## chalcopyrite LiInTe2 (I-42d)
DFT (PBE) results
density: 4.593 g/cm^3
mean NN distance: 2.793 Å
lattice parameter a: 6.525 Å
lattice constant c: 12.81 Å
⟨d$_{NN}$⟩ (Li site, 4-fold coordination): 2.778 Å
measured: density = 4.87 g/cm³ (tetragonal), a = 6.419, c = 12.486 Å (tetragonal)

## LaSi$_2$NbO$_8$ (#119)
DFT (r2SCAN) results
density: 4.854 g/cm^3
mean NN distance: 1.740 Å
lattice parameter a: 6.889 Å
lattice constant c: 5.997 Å
⟨d$_{NN}$⟩ (La site, 8-fold coordination): 2.394 Å

## ordered AuAsS$_{1.5}$Te$_{0.5}$Se (#8)
DFT (PBE) results
density: 5.534 g/cm^3
mean NN distance: 2.405 Å
lattice parameter a: 10.36 Å
b: 8.096 Å
lattice constant c: 8.363 Å
angle between the a and c axes of the conventional cell: 127.6 °

## Sb2IrAlO6 (Pmm2)
rev-vdW-DF2 results
density: 7.688 g/cm^3
mean NN distance: 1.972 Å
lattice parameter a: 3.849 Å
b: 7.565 Å
lattice constant c: 4.144 Å
⟨d$_{NN}$⟩ (Ir site, 5-fold coordination): 2.009 Å